Calculated properties

With r2SCAN+rVV10, we obtain for beta-BiF3 a total magnetic moment per atom of 0.0 Bohr magnetons per atom. Calculations on PbIn2Te4 (P-3m1) with r2SCAN+rVV10 yield a total magnetic moment per atom of 0.0 Bohr magnetons per atom. Calculations on HfVNiB6 (Pmma) with r²SCAN yield a total magnetic moment per atom of 0.0 Bohr magnetons per atom. With r²SCAN, we obtain for CuBe2AlSe4 (I-42m) a total magnetic moment per atom of 0.0 Bohr magnetons per atom. With r²SCAN, we obtain for Pb2CdWO6 (Pc) a total magnetic moment per atom of 0.0 Bohr magnetons per atom. With r²SCAN, we obtain for Sc2Be2C2S (R-3m) a total magnetic moment per atom of 0.0 Bohr magnetons per atom. Calculations on ThGe2 (Cmmm) with r²SCAN yield a total magnetic moment per atom of 0.0 Bohr magnetons per atom. Calculations on CsOH (Pnma) with r2SCAN+rVV10 yield a total magnetic moment per atom of 0.0 Bohr magnetons per atom. Calculations on LiCa2Pt (Fm-3m) with GGA-PBE yield a total magnetic moment per atom of 0.0 Bohr magnetons per atom. With HSE, we obtain for LaYO2(C2O4) (Cm) a total magnetic moment per atom of 0.0 Bohr magnetons per atom. With r²SCAN, we obtain for LuRhPb (P-62m) a total magnetic moment per atom of 0.0 Bohr magnetons per atom. With r²SCAN, we obtain for Ac2ZrTiO6 (P2_1/c) a total magnetic moment per atom of 0.0 Bohr magnetons per atom. With GGA-PBE, we obtain for Ta3BAs2 (P6_3/mmc) a total magnetic moment per atom of 0.0 Bohr magnetons per atom. Calculations on Cs3Bi2I6Cl3 (P-3m1) with GGA-PBE yield a total magnetic moment per atom of 0.0 Bohr magnetons per atom. Calculations on KNaNdNbO5 (P4/nmm) with r²SCAN (remark: 4f moments left out) yield a total magnetic moment per atom of 0.0 Bohr magnetons per atom. With GGA-PBE, we obtain for PrOs3B2 (P6/mmm) (remark: 4f moments left out) a total magnetic moment per atom of 0.0 Bohr magnetons per atom. Calculations on K2Sr2CuO2(CO3)2 (Cmce) with r²SCAN yield a total magnetic moment per atom of 0.0 Bohr magnetons per atom. With r2SCAN+U, we obtain for CoMnO2 (I-42d) a total magnetic moment per atom of 0.5 Bohr magnetons per atom. With rev-vdW-DF2, we obtain for KTl2OsO6 (C2/m) a total magnetic moment per atom of 0.0 Bohr magnetons per atom. Calculations on Ra2TiO4 (C2/m) with r²SCAN yield a total magnetic moment per atom of 0.0 Bohr magnetons per atom. Calculations on LiCr3O8 (C2/m) with r²SCAN yield a total magnetic moment per atom of 0.0 Bohr magnetons per atom. Calculations on CuTaW2S6 (P6_3/mcm) with r2SCAN+rVV10 yield a total magnetic moment per atom of 0.0 Bohr magnetons per atom. With HSEsol, we obtain for BaMg4GeSb2 (R-3m) a total magnetic moment per atom of 0.0 Bohr magnetons per atom. Calculations on Rb2AgTmCl6 (Fm-3m) with r2SCAN+rVV10 (remark: 4f moments left out) yield a total magnetic moment per atom of 0.0 Bohr magnetons per atom.